- free-standing (011) slab of polar orthorhombic (Pca21) ZrO₂ with 8 cation layers, c-axis polarization, per 38 Å² cell: 2 extra OH⁻ on the positive side, 2 extra H⁺ on the negative side: LDA on r2SCAN+rVV10 geometries (remark: not checked against measurements; includes the effect of the field from its faces' net charge; rough, as the bare film leaves this phase) E_ads per charge pair put on the faces of the bare film by taking up H₂O (negative if favourable) -1.220 eV